Computed values

At the r²SCAN with spin–orbit coupling level, holes in O9Ta3Y (P21/m, No. 11) shows a highest power factor over relaxation time (300 K) of 23 ×10¹⁰ W/(m K² s), a highest power factor over relaxation time (600 K) of 28 ×10¹⁰ W/(m K² s) and a highest power factor over relaxation time (900 K) of 26 ×10¹⁰ W/(m K² s).
According to r²SCAN with spin–orbit coupling, electrons in Ge(PO4)F (Pnma) has a highest power factor over relaxation time (300 K) of 3.1 ×10¹⁰ W/(m K² s), a highest power factor over relaxation time (600 K) of 8.6 ×10¹⁰ W/(m K² s) and a highest power factor over relaxation time (900 K) of 16 ×10¹⁰ W/(m K² s).
According to r²SCAN with spin–orbit coupling, holes in Ti2Pt2GaSb (I-42d) (remark: The undoped crystal's own electrons and holes change the coefficient by 10 μV/K or more up to 10¹⁸ per cm³ at 600 K and up to 10¹⁹ at 900 K, and the second set's often at heavier doping and lower temperature too. Those values hang on the gap, and on giving electrons and holes the same relaxation time. HSE06 gives these bands a gap of 1.34 eV) has a highest power factor over relaxation time (300 K) of 11 ×10¹⁰ W/(m K² s), a highest power factor over relaxation time (600 K) of 23 ×10¹⁰ W/(m K² s) and a highest power factor over relaxation time (900 K) of 28 ×10¹⁰ W/(m K² s).
At the r²SCAN with spin–orbit coupling level, holes in A-type yttrium sesquioxide (P-3m1, No. 164) shows a highest power factor over relaxation time (300 K) of 13 ×10¹⁰ W/(m K² s), a highest power factor over relaxation time (600 K) of 38 ×10¹⁰ W/(m K² s) and a highest power factor over relaxation time (900 K) of 60 ×10¹⁰ W/(m K² s).
At the HSE06 with spin–orbit coupling level, conduction electrons in Cu2MgSSiTe3 (Cm, No. 8) shows a highest power factor over relaxation time (with a coefficient of at least 100 microvolt per K, 300 K) of 4.3 ×10¹⁰ W/(m K² s) and a highest power factor over relaxation time (with a coefficient of at least 100 microvolt per K, 600 K) of 17 ×10¹⁰ W/(m K² s).
According to r²SCAN with spin–orbit coupling, conduction electrons in calcium magnesium nitride (P-3m1, No. 164) has a highest power factor over relaxation time (with a coefficient of at least 100 microvolt per K, 300 K) of 12 ×10¹⁰ W/(m K² s).
According to HSE06 with spin–orbit coupling, holes in AsMg2P3Sn2 (C2, No. 5) has a highest power factor over relaxation time (with a coefficient of at least 100 microvolt per K, 300 K) of 11 ×10¹⁰ W/(m K² s).
According to HSE06 with spin–orbit coupling, conduction electrons in InNi2SbZr2 (I-42d, No. 122) has a highest power factor over relaxation time (300 K) of 14 ×10¹⁰ W/(m K² s), a highest power factor over relaxation time (600 K) of 34 ×10¹⁰ W/(m K² s) and a highest power factor over relaxation time (900 K) of 56 ×10¹⁰ W/(m K² s).